Simulation summary

Task: estimate the MACE-MPA-0 (machine-learned potential) result for La2AuCu in Fm-3m.
Answer: v$_{L}$ (polycrystal) 3.008 km/s, speed of sound (shear waves, polycrystal) 1.389 km/s and elastic Debye temperature θ$_{D}$ 157.3 K

Task: estimate the DFT-r2SCAN result for cubic Mo$_{3}$V in Fm-3m, #225.
Answer: v$_{L}$ (polycrystal) 6.550 km/s, speed of sound (shear waves, polycrystal) 3.395 km/s and elastic Debye temperature θ$_{D}$ 458.3 K

Task: estimate the DFT-PBEsol result for Ca2MgVO4 in Cmmm (remark: not the ground state).
Answer: v$_{L}$ (polycrystal) 8.106 km/s, speed of sound (shear waves, polycrystal) 4.759 km/s and elastic Debye temperature θ$_{D}$ 693.8 K

Task: estimate the DFT-PBEsol result for PbCd5Te2S4 in P1.
Answer: v$_{L}$ (polycrystal) 3.034 km/s, speed of sound (shear waves, polycrystal) 1.343 km/s and elastic Debye temperature θ$_{D}$ 147.3 K

Task: estimate the PET-MAD-S 1.6 (machine-learned potential) result for SrPd4Ag in F-43m.
Answer: v$_{L}$ (polycrystal) 3.987 km/s, speed of sound (shear waves, polycrystal) 1.886 km/s and elastic Debye temperature θ$_{D}$ 239.4 K

Q: What does DFT-PBEsol give for KNa2Sc3Se6 in Cm?
A: The v$_{L}$ (polycrystal) is 4.367 km/s, the speed of sound (shear waves, polycrystal) is 2.451 km/s and the elastic Debye temperature θ$_{D}$ is 282.5 K.

Q: What does PET-OMat-S (machine-learned potential) give for ScCu4Zn in F-43m?
A: The v$_{L}$ (polycrystal) is 4.949 km/s, the speed of sound (shear waves, polycrystal) is 2.633 km/s and the elastic Debye temperature θ$_{D}$ is 364.7 K.

Task: estimate the DFT-HSE06 result for Zr6SnSi in Pm-3.
Answer: v$_{L}$ (polycrystal) 4.927 km/s, speed of sound (shear waves, polycrystal) 2.536 km/s and elastic Debye temperature θ$_{D}$ 305.9 K

Q: What does PET-OMat-S (machine-learned potential) give for cubic SnCu$_{6}$Sb in Fm-3m, #225?
A: The v$_{L}$ (polycrystal) is 4.045 km/s, the speed of sound (shear waves, polycrystal) is 1.770 km/s and the elastic Debye temperature θ$_{D}$ is 242.9 K.

Task: estimate the SevenNet-0 (machine-learned potential) result for gamma′-Ni$_{3}$Ti.
Answer: v$_{L}$ (polycrystal) 5.956 km/s, speed of sound (shear waves, polycrystal) 2.734 km/s and elastic Debye temperature θ$_{D}$ 403.6 K

Task: estimate the PET-OMAD-S (machine-learned potential) result for cubic Ga$_{2}$Sc$_{6}$N in Fm-3m, #225.
Answer: v$_{L}$ (polycrystal) 5.942 km/s, speed of sound (shear waves, polycrystal) 3.523 km/s and elastic Debye temperature θ$_{D}$ 440.9 K

Task: estimate the PET-OMAD-S (machine-learned potential) result for cubic Ti$_{4}$N in Pm-3m, #221.
Answer: v$_{L}$ (polycrystal) 6.974 km/s, speed of sound (shear waves, polycrystal) 3.619 km/s and elastic Debye temperature θ$_{D}$ 500.3 K

Task: estimate the optB88-vdW result for rhombohedral ordered Al$_{0.25}$Ga$_{0.75}$Sb$_{0.75}$P$_{0.25}$ in R3m, #160.
Answer: v$_{L}$ (polycrystal) 4.406 km/s, speed of sound (shear waves, polycrystal) 2.579 km/s and elastic Debye temperature θ$_{D}$ 281.0 K

Task: estimate the PET-OMat-S (machine-learned potential) result for cubic Cu$_{4}$ZrLi in F-43m, #216.
Answer: v$_{L}$ (polycrystal) 4.944 km/s, speed of sound (shear waves, polycrystal) 2.618 km/s and elastic Debye temperature θ$_{D}$ 361.6 K

Task: estimate the PET-MAD-S 1.6 (machine-learned potential) result for cubic SnMoNb$_{6}$ in Pm-3, #200.
Answer: v$_{L}$ (polycrystal) 4.830 km/s, speed of sound (shear waves, polycrystal) 2.316 km/s and elastic Debye temperature θ$_{D}$ 293.7 K

Q: What does DFT (LDA) give for tetragonal ordered In$_{0.375}$Ga$_{0.625}$Sb in I-4m2, #119?
A: The v$_{L}$ (polycrystal) is 3.870 km/s, the speed of sound (shear waves, polycrystal) is 2.142 km/s and the elastic Debye temperature θ$_{D}$ is 228.6 K.

Q: What does DFT-PBEsol give for Ge2SO3 in P21?
A: The v$_{L}$ (polycrystal) is 3.729 km/s, the speed of sound (shear waves, polycrystal) is 2.400 km/s and the elastic Debye temperature θ$_{D}$ is 303.7 K.

Task: estimate the DFT-PBEsol result for orthorhombic Al$_{2}$GaAs$_{3}$ in C222, #21.
Answer: v$_{L}$ (polycrystal) 5.447 km/s, speed of sound (shear waves, polycrystal) 3.097 km/s and elastic Debye temperature θ$_{D}$ 361.1 K

Task: estimate the DFT (LDA) result for cubic InFe$_{2}$Mn in Fm-3m, #225 (remark: not the ground state; doubtful).
Answer: v$_{L}$ (polycrystal) 5.871 km/s, speed of sound (shear waves, polycrystal) 3.075 km/s and elastic Debye temperature θ$_{D}$ 444.6 K

Q: What does PET-OMat-S (machine-learned potential) give for cubic PdZr$_{3}$ in Pm-3n, #223?
A: The v$_{L}$ (polycrystal) is 4.034 km/s, the speed of sound (shear waves, polycrystal) is 1.415 km/s and the elastic Debye temperature θ$_{D}$ is 174.4 K.

Q: What does DFT-PBEsol give for monoclinic Pt$_{6}$VTiSc$_{4}$ in C2/m, #12?
A: The v$_{L}$ (polycrystal) is 4.207 km/s, the speed of sound (shear waves, polycrystal) is 1.827 km/s and the elastic Debye temperature θ$_{D}$ is 241.6 K.

Q: What does DFT-PBEsol give for orthorhombic Ni$_{4}$PdLa in Cmmm, #65?
A: The v$_{L}$ (polycrystal) is 5.094 km/s, the speed of sound (shear waves, polycrystal) is 2.648 km/s and the elastic Debye temperature θ$_{D}$ is 361.7 K.

Q: What does DFT-PBEsol give for orthorhombic TaNbTiC$_{3}$ in Imm2, #44?
A: The v$_{L}$ (polycrystal) is 8.053 km/s, the speed of sound (shear waves, polycrystal) is 4.854 km/s and the elastic Debye temperature θ$_{D}$ is 726.5 K.

Q: What does MACE-MPA-0 (machine-learned potential) give for cubic LuBa$_{2}$AsO$_{6}$ in Fm-3m, #225?
A: The v$_{L}$ (polycrystal) is 5.942 km/s, the speed of sound (shear waves, polycrystal) is 3.539 km/s and the elastic Debye temperature θ$_{D}$ is 486.5 K.

Task: estimate the DFT-r2SCAN result for rock salt SnSe.
Answer: v$_{L}$ (polycrystal) 3.995 km/s, speed of sound (shear waves, polycrystal) 2.265 km/s and elastic Debye temperature θ$_{D}$ 249.5 K
Experimentally, SnSe (Pnma) has a transverse speed of sound of 1250 m/s (ultrasonic pulse echo). Experimentally, SnSe (orthorhombic, Pnma) has a Debye temperature of 210 K (80 K). Experimentally, SnSe (α, Pnma) has a longitudinal speed of sound of 2717 m/s, or 2.717 km/s.

Task: estimate the DFT-PBEsol result for orthorhombic PdGeTe in Pmn2$_{1}$, #31.
Answer: v$_{L}$ (polycrystal) 4.240 km/s, speed of sound (shear waves, polycrystal) 2.029 km/s and elastic Debye temperature θ$_{D}$ 245.2 K

Q: What does rigid-ion Morse (force field) give for cubic TiMg$_{6}$O$_{8}$ in Fm-3m, #225?
A: The v$_{L}$ (polycrystal) is 8.523 km/s, the speed of sound (shear waves, polycrystal) is 4.887 km/s and the elastic Debye temperature θ$_{D}$ is 741.9 K.

Task: estimate the PET-OMAD-S (machine-learned potential) result for cubic IrNbTaV in F-43m, #216.
Answer: v$_{L}$ (polycrystal) 5.038 km/s, speed of sound (shear waves, polycrystal) 2.642 km/s and elastic Debye temperature θ$_{D}$ 354.2 K

Q: What does DFT-PBEsol give for monoclinic ordered NbAs$_{0.25}$P$_{0.75}$ in C2, #5?
A: The v$_{L}$ (polycrystal) is 7.033 km/s, the speed of sound (shear waves, polycrystal) is 4.003 km/s and the elastic Debye temperature θ$_{D}$ is 526.5 K.

Task: estimate the DFT-PBEsol result for orthorhombic ordered Ta$_{0.75}$Nb$_{0.25}$W$_{1.5}$Mo$_{0.5}$ in Immm, #71.
Answer: v$_{L}$ (polycrystal) 5.144 km/s, speed of sound (shear waves, polycrystal) 2.702 km/s and elastic Debye temperature θ$_{D}$ 356.1 K

Q: What does N12 give for half-Heusler BiIrHf in F-43m, #216?
A: The v$_{L}$ (polycrystal) is 3.965 km/s, the speed of sound (shear waves, polycrystal) is 2.082 km/s and the elastic Debye temperature θ$_{D}$ is 249.1 K.

Task: estimate the DFT-PBEsol result for orthorhombic Cu$_{3}$La$_{2}$Si in Pmm2, #25.
Answer: v$_{L}$ (polycrystal) 4.052 km/s, speed of sound (shear waves, polycrystal) 1.832 km/s and elastic Debye temperature θ$_{D}$ 224.9 K